DFT-PBEsol predicts that HfMnRhFe [P-42m, no. 111] has a N(E) within ~0.4 eV of EF of 0.806 states/eV per atom, a spin polarization near EF of 43.84 %, a maximum local spin moment of 3.238 μB and an energy relative to the ordered F-43m structure of 12.07 meV atom⁻¹. DFT-PBEsol gives Fe2Co7Pt3 [Cm] (-3% biaxial strain in the (001) plane, other dimensions held) a N(E) within ~0.4 eV of EF of 1.083 states/eV per atom, a spin polarization near EF of -32.21 %, a maximum local spin moment of 2.583 μB, an E_strained − E_unstrained of 40.62 meV atom⁻¹ and a mean biaxial stress (tension positive) of -19.87 GPa. vdW-DF-cx gives LaOsAl4 [Pmma] (+2.4% biaxial strain in the (010) plane, other dimensions held) a N(E) within ~0.4 eV of EF of 0.425 states/eV per atom. optB88-vdW predicts that LaIrSbO6 [P-31m, no. 162] has a N(E) within ~0.4 eV of EF of 0.349 states/eV per atom, a spin polarization near EF of -30.13 % and a maximum local spin moment of 0.573 μB. DFT-PBEsol predicts that Mg3WPd12 [P4/mmm, no. 123] (at 12 GPa) has a N(E) within ~0.4 eV of EF of 0.689 states/eV per atom. hybrid DFT (HSE06) predicts that Lu3Si [Pm-3m, no. 221] has a N(E) within ~0.4 eV of EF of 0.872 states/eV per atom. SOGGA11 predicts that ZrIr2SiGe [I4mm, no. 107] has a N(E) within ~0.4 eV of EF of 0.374 states/eV per atom. HSE12s gives MnCu2Zn [P4/mmm, no. 123] a N(E) within ~0.4 eV of EF of 0.252 states/eV per atom and a maximum local spin moment of 4.378 μB.